| formula | space group | system | method | remark | result |
|---|---|---|---|---|---|
| SrCaZnP2 | Cmc21, No. 36 | C substitutional on P (C_{P}), 4a site at x = 0, y = 0.17, z = 0.73, growth conditions giving the lowest defect formation energy | r2SCAN with HSE06 band edges | further charges may be stable | energy of formation for net charge 0 with the electron chemical potential at the VBM 2.83 eV; energy of formation for net charge -1 with the electron chemical potential at the VBM 2.99 eV |
| K3VO3S | P21/m, No. 11 | Sm substitutional on K (Sm_{K}), crystallographic site 2e at (0.72, 0.25, 0.22), synthesis conditions most favoring the defect | r2SCAN with HSE06 band edges | further charges may be stable | energy of formation for net charge +2 with the electron chemical potential at the VBM -3.70 eV; energy of formation for net charge +1 with the electron chemical potential at the VBM -1.08 eV; energy of formation for net charge 0 with the electron chemical potential at the VBM 2.07 eV |
| BaGa2Si2O8 | C2/c, No. 15 | F substitutional on O (F_{O}), 8f (0.14, 0.05, 0.4), growth conditions giving the lowest defect formation energy | r2SCAN with HSE06 band edges | - | energy of formation for net charge +1 with the electron chemical potential at the VBM -2.45 eV; energy of formation for net charge 0 with the electron chemical potential at the VBM 2.41 eV; energy of formation for net charge -1 with the electron chemical potential at the VBM 6.61 eV |
| NdGa3(BO3)4 | R32, No. 155 | Co substitutional on Ga (Co_{Ga}), Δμ at the growth limit of lowest defect ΔHf | r2SCAN with HSE06 band edges | - | energy of formation for net charge +1 with the electron chemical potential at the VBM -0.57 eV; energy of formation for net charge 0 with the electron chemical potential at the VBM 0.63 eV; energy of formation for net charge -1 with the electron chemical potential at the VBM 3.69 eV; energy of formation for net charge -2 with the electron chemical potential at the VBM 9.54 eV |